{"compound": "Y3Co4Ga2", "space_group": "C2/m, no. 12", "method": "DFT (r2SCAN)", "bulk modulus B [GPa]": 92}
{"compound": "Sc2MgGeC", "space_group": "P4/mmm", "method": "DFT (r2SCAN)", "bulk modulus B [GPa]": 103}
{"compound": "Ti2GaN", "space_group": "R3m, no. 160", "method": "DFT (r2SCAN)", "bulk modulus B [GPa]": 170, "experiment": "Ti2GaN (P63/mmc): bulk modulus = 189 GPa (anvil cell compression)"}
{"compound": "Mg4VO5", "space_group": "I4/m, no. 87", "method": "r2SCAN+U", "bulk modulus B [GPa]": 171}
{"compound": "La2Pd6Ge", "space_group": "R-3m, no. 166", "method": "DFT (r2SCAN)", "bulk modulus B [GPa]": 121}
{"compound": "NbNi5Zn4", "space_group": "P4/mmm", "method": "DFT (r2SCAN)", "bulk modulus B [GPa]": 177}
{"compound": "FeTe", "space_group": "Cmme", "method": "r2SCAN+rVV10", "bulk modulus B [GPa]": 24}
{"compound": "Zr6Bi2Te", "space_group": "Amm2, no. 38", "method": "DFT (r2SCAN)", "bulk modulus B [GPa]": 108}
{"compound": "C4H4CdN6S4", "space_group": "C2/c, no. 15", "method": "r2SCAN+rVV10", "bulk modulus B [GPa]": 21}
{"compound": "BaMnSi2S6", "space_group": "C2/c, no. 15", "method": "DFT (r2SCAN)", "bulk modulus B [GPa]": 50}
{"compound": "LiSr2NH2", "space_group": "Pnma, no. 62", "method": "DFT (r2SCAN)", "bulk modulus B [GPa]": 35}
{"compound": "Zr6CoNi", "space_group": "Amm2, no. 38", "method": "DFT (r2SCAN)", "bulk modulus B [GPa]": 108}